Calculated properties

C1 Hf1 Si1 Ti1(010) slab (space group Pmc2_1, orthorhombic), 9.6 Å thick by DFT-PBE => mean distance to the nearest neighbour 2.245 Å, distance between the film's outermost nuclei 8.398 Å, shortest distance between two atoms 2.098 Å
gamma-InSe (space group R3m, rhombohedral), nanosheet, 1L by optB88-vdW => ionization energy 6.19 eV
corundum V2O3 (space group R-3c), (0001) surface, 9.5 Å film by PBEsol+U (remark: doubtful: it includes the strain energy of another functional's geometry) => surface energy 2.06 J/m2
Hf1 S1 Se1 (space group P2_1/m, monoclinic), nanosheet, 1L by HSE06@PBE => calculated band gap 1.71 eV
SnGe13Si2 (space group P3m1), Bi substituting for Ge (site 8 of 13), 1 in 39 by PET-OMat-S (machine-learned potential) => substitution energy 1.13 eV
BeY3PS4 (space group P-43m) by DFT-PBEsol => calculated widest gap near the Fermi level 1.668 eV, calculated gap between filled and empty levels 1.668 eV
Ba2 H6 Li1 Na1 Pd2 (space group P-3m1, trigonal) by HSE06@PBE => calculated band gap 2.29 eV
Fe7 N2 Ni1 (space group P4/mmm, tetragonal) by DFT (r2SCAN) => net moment 1.96 μB/atom
Br4 Co1 Ni1 (space group C2/m, monoclinic), nanosheet, 1L by DFT-PBE => work function 5.58 eV
Bi4 La1 Li6 Y1 (space group P2/m, monoclinic), Se incorporated on the Bi sublattice (next to 2 La, 7 Li and 1 Y), sublattice concentration 1/8 by DFT-PBE => substitution energy -1.21 eV
Cr1 Cu1 S2 (space group R3m, rhombohedral), neutral Cu-on-Cr antisite defect, 28 atoms/cell by DFT (LDA) (remark: doubtful: the moment doesn't fit the electron count, so bands are partly filled on this k-mesh) => net spin moment of the cell 16.14 μB, largest spin moment on one atom 2.720 μB
beta-Sn(100) slab (space group I4_1/amd, tetragonal), 8.7 Å thick by DFT-PBEsol => surface energy 0.53 J/m2; vs lab value: Sn (I41/amd): mean surface energy 0.68 J/m² (polycrystal)
Ca1 Co2 Ge2(101) slab (space group I4/mmm, tetragonal), 3.7 Å thick by PET-OMat-S (machine-learned potential) => surface energy 1.26 J/m2
Cl4 Hf1 N4 Sn2 Zr1, nanosheet by DFT-PBEsol => ionization energy 7.03 eV
PdPt3Al3Ge (space group P1) by PW91 (remark: doubtful: it includes the strain energy of another functional's geometry) => energy of mixing from Pd4Al3Ge and Pt4Al3Ge in the R3 structure -9.467 meV/atom
Si2 Ti1 Zr1(100) slab (space group Pmn2_1, orthorhombic), 7.5 Å thick by DFT (r2SCAN) => density of states within about 0.2 eV of the Fermi level 0.526 states/eV per atom
Al2 As1 P1(11-20) slab (space group P3m1, trigonal), 7.9 Å thick by HSEsol => ionization energy 6.16 eV
Ruddlesden-Popper Ba2SnO4(001) slab (space group I4/mmm, tetragonal), 13.2 Å thick by HSE06@PBE => calculated smallest direct gap 4.149 eV
Ge1 P1 Ru4 (space group P4mm, tetragonal) by DFT (r2SCAN) => density of states within about 0.4 eV of the Fermi level 0.894 states/eV per atom
Cd1 Mg1 Te2 (space group I-42d, tetragonal) by revTPSS => calculated band gap 1.87 eV
B4 C4 Lu1 Y1 (space group P4/m, tetragonal) by TPSS => density of states within about 0.4 eV of the Fermi level 0.159 states/eV per atom
Al2 As5 Ga2 In1(11-20) slab (space group R3m, rhombohedral), 4.1 Å thick by DFT (r2SCAN) (remark: doubtful: it includes the strain energy of another functional's geometry) => surface energy 0.56 J/m2
Ge1 Pd1 Pt1 Si1 (space group Pmc2_1, orthorhombic), neutral Ge monovacancy, 32-site supercell, all Δμ = 0 relative to the elemental phases by MACE-MPA-0 (machine-learned potential) => defect formation energy 1.01 eV
Al1 Br6 Sc1 (space group R-3, rhombohedral) by PET-OMat-S (machine-learned potential) => bulk modulus 24 GPa
As4 Nb1 V1(010) slab (space group Cm, monoclinic), 5.0 Å thick by DFT-PBE => mean distance to the nearest neighbour 2.519 Å, distance between the film's outermost nuclei 3.793 Å, shortest distance between two atoms 2.234 Å
Si, (001)-oriented film, roughly 10 Å in thickness, outermost Si sites occupied by In by DFT-PBEsol => mean distance to the nearest neighbour 2.489 Å, height between the outermost atoms 10.22 Å, distance from a replaced site to the nearest atom of the rest of the film 2.659 Å
antifluorite K2PtCl6(111) slab, 17.3 Å thick by DFT-PBE => electron affinity 4.81 eV
Ti2Sn2S7Se (space group Cm), sheet, 1 layer by PBE+D3(BJ) => density of states within about 0.2 eV of the Fermi level 0.158 states/eV per atom
Ca2 Mn1 O6 Ti1 (space group P4/mmm, tetragonal) by SevenNet-l3i5+D3(BJ) (machine-learned potential) => bulk modulus 168 GPa
rhombohedral Sb2Te3 (space group R-3m), neutral Te interstitial, under +3% of biaxial strain in the (0001) plane, 35-atom cell, Te-rich by r²SCAN+rVV10 (remark: doubtful: it includes the strain energy of another functional's geometry) => defect formation energy 2.39 eV
Ge1 Mn3(0001) slab (space group P6_3/mmc, hexagonal), 4.1 Å thick by DFT-PBEsol => work function 4.81 eV
Pt1 S2, nanosheet by DFT-PBE => electron affinity 4.63 eV